Computed values

Fe2Co3Al (space group Cmmm), (131) surface / DFT-r2SCAN / electron work function 4.85 eV
TiMoAs2 (space group #26) / DFT-r2SCAN / bulk modulus 143 GPa
Nb3B2(1 0 0) slab (space group #127) / DFT-r2SCAN / surface energy γ 3.30 J/m^2
ZrCr2(1 0 0) slab (space group #63) / DFT-r2SCAN / surface energy γ 2.01 J/m^2